Computed values

crystal	method	remark	result
Cmcm TiSi2(001)/I-42d CdSiAs2(110) interface	r²SCAN+rVV10	-	shortest nearest-neighbour distance across the interface 2.30 Å; interface dipole barrier 0.08 eV
WNi4/AlN(0001) interface	r²SCAN with HSE06 band edges	this method failed its lab check	Schottky barrier to the conduction band 2.79 eV; Schottky barrier to the valence band 2.82 eV
ErZn12/Si(111) interface	r²SCAN with HSE06 band edges	this method failed its lab check; 4f levels left out	Schottky barrier to the conduction band 0.46 eV; Schottky barrier to the valence band 0.66 eV
Nb6C5/c-BN(110) interface	r2SCAN meta-GGA	-	interfacial energy σ 4.42 J/m^2
Cmc21 MoP2(111) contact to R-3m YOF(0001)	r²SCAN+rVV10 with HSE06 band edges	this method failed a lab check: a barrier's change between two metals on one substrate	Schottky barrier to the conduction band 3.12 eV; Schottky barrier to the valence band 3.54 eV
a-Al0.6Si0.4O1.7/SiGe interface	dielectric-dependent PBE0	a learned potential made the glass; this method failed its lab check	calculated band-gap energy of the gate insulator 8.140 eV
P213 CoSi(110) contact to Fm-3m SrO(100)	r²SCAN+rVV10 with HSE06 band edges	this method failed a lab check: a barrier's change between two metals on one substrate	Schottky barrier to the conduction band 1.86 eV; Schottky barrier to the valence band 2.91 eV
LaGa0.5Sc0.5O3/AgTaO3 on AgTaO3(001)	a dielectric-dependent hybrid+SOC	-	valence band offset Ev(LaGa0.5Sc0.5O3) − Ev(AgTaO3) -0.580 eV; calculated energy gap of LaGa0.5Sc0.5O3 6.664 eV; calculated energy gap of AgTaO3 3.324 eV